* hybrid organosilica glass (SiCOH) with CH2 substituted for one in four bridging oxygens (simulation cell Si32C16O48H32), one CO2 molecule: rev-vdW-DF2 on r2SCAN+rVV10 geometries (remark: not checked against measurements; the glass is a bond-switching model; in some cells a lower path may be missing) overall permeation barrier along the optimal minimum-energy path (MEP) through the glass, referenced to the isolated gas species (5-cell median) 0.57 eV, median percolation barrier for diffusion through 5 glass cells, each measured from its deepest site 0.93 eV
* low-density amorphous structure of InGaZnO4 at 5.53 grams per cubic centimetre, O atom (bonded to 2 Ga and 1 Zn at 1.81 to 2.02 Å), quenched structure 5, no defects: HSE06 on r2SCAN geometries (remark: such values missed their lab check; a learned potential made the glass) ¹⁷O quadrupole coupling C_Q (eQV_zz/h) 4.64 MHz